compound & system & method & remark & result \\
\hline
amorphous In-Ga-Zn-O (In:Ga:Zn = 5:1:6) & defect-free & LAK ΔSCF on r2SCAN geometries & such values missed their lab check; a learned potential made the glass & change in the mean binding-energy difference O 1s less Ga 2p (relative to crystalline β-Ga2O3, mean over 7 quenched samples) -0.44 eV; change in the mean binding-energy difference O 1s less Ga 2p (relative to crystalline β-Ga2O3, lowest of 7 quenched samples) -0.55 eV; change in the mean binding-energy difference O 1s less Ga 2p (relative to crystalline β-Ga2O3, highest of 7 quenched samples) -0.24 eV; scatter (1σ) of the change in the mean binding-energy difference O 1s less Ga 2p (over 7 quenched samples) 0.1 eV; change in the mean binding-energy difference O 1s less In 3d (relative to crystalline In2O3, mean over 7 quenched samples) -0.04 eV; change in the mean binding-energy difference O 1s less In 3d (relative to crystalline In2O3, lowest of 7 quenched samples) -0.10 eV \\
amorphous In-Ga-Zn oxide (In:Ga:Zn = 2:3:1) & defect-free & HSE06 ΔSCF on r2SCAN geometries & such values missed their lab check; a learned potential made the glass & change in the mean binding-energy difference O 1s less Ga 2p (relative to crystalline β-Ga2O3, mean over 8 quenched samples) -0.24 eV; change in the mean binding-energy difference O 1s less Ga 2p (relative to crystalline β-Ga2O3, lowest of 8 quenched samples) -0.36 eV; change in the mean binding-energy difference O 1s less Ga 2p (relative to crystalline β-Ga2O3, highest of 8 quenched samples) -0.14 eV; scatter (1σ) of the change in the mean binding-energy difference O 1s less Ga 2p (over 8 quenched samples) 0.07 eV; change in the mean binding-energy difference O 1s less In 3d (relative to crystalline In2O3, mean over 8 quenched samples) 0.17 eV; change in the mean binding-energy difference O 1s less In 3d (relative to crystalline In2O3, lowest of 8 quenched samples) 0.04 eV \\
amorphous gallium zinc oxide with an atomic Ga:Zn ratio of 1:1 & defect-free & HSE06 ΔSCF on r2SCAN geometries & such values missed their lab check; a learned potential made the glass & change in the mean binding-energy difference O 1s less Ga 2p (relative to crystalline β-Ga2O3, mean over 8 quenched samples) -0.13 eV; change in the mean binding-energy difference O 1s less Ga 2p (relative to crystalline β-Ga2O3, lowest of 8 quenched samples) -0.24 eV; change in the mean binding-energy difference O 1s less Ga 2p (relative to crystalline β-Ga2O3, highest of 8 quenched samples) -0.01 eV; scatter (1σ) of the change in the mean binding-energy difference O 1s less Ga 2p (over 8 quenched samples) 0.07 eV; change in the mean binding-energy difference O 1s less Zn 2p (relative to crystalline ZnO, mean over 8 quenched samples) -0.15 eV; change in the mean binding-energy difference O 1s less Zn 2p (relative to crystalline ZnO, lowest of 8 quenched samples) -0.27 eV \\